Computed values

Compound & Symmetry & System & Method & Remark & Result \\
\hline
LaCoO3 & R-3c & (11-20) surface, 8.1 Å film & r2SCAN & doubtful: it includes the strain energy of another functional's geometry & surface energy 1.5 J/m^2 \\
ScInN$_2$ & C2/m & neutral Sc-on-In antisite, 32 atoms per supercell, pure elements as reference & PET-OMat-S (machine-learned potential) & - & ΔE$_f$ -4.5 eV \\